DFT results

compound	symmetry	functional	remark	result
Na₂Mn₃SiO₆	P-31m, No. 162	r2SCAN+U	-	highest magnetic moment on any atom 3.84 μ_B; volume magnetization μ0M 0.00 T; energy advantage of parallel spin alignment over the best alternative arrangement -256 meV per magnetic atom
Ni2Pd3Cu	P4/mmm	r2SCAN	the magnetic order is undecided	highest magnetic moment on any atom 1.00 μ_B; volume magnetization μ0M 0.39 T; Fermi-level spin polarization magnitude 73 %; energy advantage of parallel spin alignment over the best alternative arrangement 1 meV per magnetic atom
CuAuO(SeO₃)	P-1, No. 2	r2SCAN+rVV10	-	highest magnetic moment on any atom 0.65 μ_B; volume magnetization μ0M 0.00 T; energy advantage of parallel spin alignment over the best alternative arrangement -40 meV per magnetic atom
TiV₂S₇	P2₁/m, No. 11	r2SCAN+rVV10	the magnetic order is undecided	highest magnetic moment on any atom 1.05 μ_B; volume magnetization μ0M 0.13 T; Fermi-level spin polarization magnitude 72 %; energy advantage of parallel spin alignment over the best alternative arrangement 0.0 meV per magnetic atom